HSE06-D3(BJ)//r²SCAN+rVV10 run on amorphous HfO2 surface bearing 6.7 OH groups per nm², reaction [C5H7O2]* + Ru(tmm)(CO)3 → [C5H7O2]Ru(tmm)(CO)2* + CO (Ru(tmm)(CO)3 = tricarbonyl(trimethylenemethane)ruthenium) at a full inhibitor layer of acetylacetone (enol) (bound by Hacac + OH* → C5H7O2* + H2O; 3.3 per nm²), simulation cell cross-section 1.19 nm² (remark: not checked against measurements; one patch of a glass that a learned potential made) finished: transition-state energy (relative to the separated reactants) = 1.72 eV, activation barrier (from the adsorbed state) = 2.30 eV, reaction energy (from the separated reactants to the adsorbed products) = 1.36 eV, reaction energy (from the separated reactants to the separated products) = 1.31 eV
RPBE//rev-vdW-DF2 run on AlHCl2 adsorbed on the Al/Ir termination of IrAl(110) (remark: the same calculation in rev-vdW-DF2 missed its lab check on binding energies; a bond is so stretched that an adsorbate may be little more than its pieces) finished: harmonic free energy of adsorption at 10 Pa (200 °C) = -1.03 eV, harmonic free energy of adsorption at 10 Pa (300 °C) = -0.78 eV, harmonic free energy of adsorption at 10 Pa (400 °C) = -0.53 eV
RPBE run on Ta (Im-3m), interstitial B, in the lowest form on its migration path (remark: the same calculation in PBEsol missed its lab check) finished: lowest principal value of the elastic dipole (positive if it expands the crystal) = 8.8 eV, middle principal value of the elastic dipole (positive if it expands the crystal) = 8.8 eV, highest principal value of the elastic dipole (positive if it expands the crystal) = 18.2 eV
rev-vdW-DF2//PBE0-D3(BJ) run on gas-phase reaction Si2H6 → 2 SiH3 (remark: not checked against measurements) finished: reaction enthalpy at 298 K = 301.1 kJ/mol
HSE06 on r²SCAN geometries run on In-Ga-Zn oxide (amorphous, 3:1:2 metal atomic ratio), In atom (bonded to 5 O; 3.87 Å from the defect) at an O vacancy (charge 0; the missing O was bonded to 3 In; nearest metals In at 1.8 Å, In at 1.8 Å, In at 2.1 Å, Ga at 3.6 Å and Zn at 3.7 Å) (remark: such values missed their lab check, which had only other elements; a learned potential made the glass) finished: quadrupole coupling C_Q of ¹¹⁵In = 252 MHz
r2SCAN run on indium gallium zinc oxide (R3m), Pt replacing Ga (Pt_Ga) (remark: the spin is unsure) finished: local moment on the Pt atom (charge 0, in its PAW sphere) = 0.59 μB
rev-vdW-DF2//r²SCAN+rVV10 run on amorphous Al2O3 surface bearing 7.2 OH groups per nm², reaction O-H* + MoF6 → O-MoF5* + HF at a full inhibitor layer of acetic acid (bound by AcOH + OH* → C2H3O2* + H2O; 5.4 per nm²), less one molecule per cell,, simulation cell cross-section 1.11 nm² (remark: not checked against measurements; one patch of a glass that a learned potential made; the reference layer relaxed to a lower form; the slab has a lower form) finished: transition-state energy (relative to the separated reactants) = 1.38 eV, activation barrier (from the adsorbed state) = 1.75 eV, shift of the transition-state energy by the inhibitor (inhibited less uninhibited surface, each at its best site) = 2.23 eV, reaction energy (from the separated reactants to the adsorbed products) = 0.01 eV, reaction energy (from the separated reactants to the separated products) = 0.42 eV
optB88-vdW//rev-vdW-DF2 run on Ru(0001) with adsorbed C2H6 (remark: the same calculation in rev-vdW-DF2 missed its lab check on binding energies) finished: harmonic free energy of adsorption at 10 Pa (200 °C) = 0.65 eV, harmonic free energy of adsorption at 10 Pa (300 °C) = 0.84 eV, harmonic free energy of adsorption at 10 Pa (400 °C) = 1.04 eV
LAK on r²SCAN geometries run on amorphous-phase Ga2O3, O atom (bonded to 3 Ga; 3.95 Å from the defect) (the higher in coupling of 2 such) at an O vacancy holding one H (charge +1; as H on metal; the missing O was bonded to 4 Ga; nearest metals Ga at 1.8 Å, Ga at 2.1 Å, Ga at 2.2 Å, Ga at 2.3 Å and Ga at 3.4 Å) (remark: such values missed their lab check; a learned potential made the glass) finished: quadrupole coupling C_Q of ¹⁷O = 5.68 MHz
PBE0-D3(BJ)//ωB97X-D3(BJ) run on electron-impact fragmentation of SeO2Br gas into the cation SeOBr⁺ and the atomic anion O⁻ (remark: not checked against measurements) finished: thermochemical threshold energy at 0 K = 10.51 eV
LDA on r²SCAN+rVV10 geometries run on Sc substituting for Al at the 180° domain wall on (10-10) in wurtzite AlN, zigzag polarity inversion boundary (IDB*), +4% biaxial strain normal to [0001], defect charge 0 e, one defect for every 94 Å² of boundary (remark: not checked against measurements) finished: binding energy to the wall (positive if they attract) = 0.169 eV, size of its energy difference between the two domains = 0.000 eV
r2SCAN run on polar orthorhombic (space group No. 29) ZrO2 co-substituted with La (12.5% of cation sites) and Ce (6.25% of cation sites) plus compensating O-site vacancies (3.12% of O sites), stress-free, one Zr26La4Ce2O62 SQS, monodomain, 1 = long axis, 3 = polarization direction with fluorite as the nonpolar reference (remark: not checked against measurements; the polar phase is strongly distorted) finished: piezoelectric constant e33 = -0.64 C/m², piezoelectric constant e31 = -0.75 C/m², piezoelectric constant e32 = -0.84 C/m², piezoelectric constant e15 = 0.15 C/m², piezoelectric constant e24 = 0.55 C/m²
r²SCAN-D4//ωB97X-D3(BJ) run on ionizing electron–molecule collision e + As(OH) → OH + As⁺ + 2e in the gas phase (remark: not checked against measurements; an atom's spin-orbit lowering may be too small) finished: thermochemical threshold energy at 0 K = 13.22 eV
r2SCAN run on amorphous In-Zn mixed oxide with a molar In-to-Zn ratio of 1:1, O atom (bonded to 4 In; 3.28 Å from the defect) at interstitial H (charge -1; as a hydroxyl; nearest metals In at 2.7 Å, In at 2.7 Å, In at 2.9 Å, In at 3.1 Å and Zn at 3.1 Å) (remark: not checked against measurements; a learned potential made the glass; it may ionize in a larger cell; metals trap two of the electrons, and in HSE06 such forms are almost never as stable as charge +1; includes a lasting rearrangement of the glass; without the cell's charged background, about 0.2 eV higher per unit of positive charge; with the core hole its sign may differ) finished: initial-state O 1s binding-energy shift (relative to its element's mean in the defect-free film) = 0.05 eV, initial-state O 1s binding-energy shift (relative to the same atom without the defect) = -0.12 eV
harmonic transition-state theory on r²SCAN+rVV10//rev-vdW-DF2 run on reaction Ir(hfac)* + H* → Ir* + Hhfac* on Ir(211), Hhfac: hexafluoroacetylacetone (enol), hfac: hexafluoroacetylacetonate (remark: the same calculation in rev-vdW-DF2 missed its lab check on barriers; the saddle is only one stage's, and another may be higher; DFT didn't follow the whole path) finished: log10 of the forward rate constant in s⁻¹ (200 °C, per site at unit coverages) = -8.9, log10 of the forward rate constant in s⁻¹ (300 °C, per site at unit coverages) = -5.0, log10 of the forward rate constant in s⁻¹ (400 °C, per site at unit coverages) = -2.3, log10 of the backward rate constant in s⁻¹ (300 °C, per site at unit coverages) = 0.6
PBEsol run on clean Si(001)-2×1, band of the Si-H stretch of SiH bonded to three Si (one mode per cell) at the reacting site after the step SiH3CH3(g) → SiH2CH3* + H* (at the two atoms of one dimer (bare Si and bare Si)), 2.4 nm² cell (remark: the product may have lower forms) finished: harmonic wavenumber = 2083 cm-1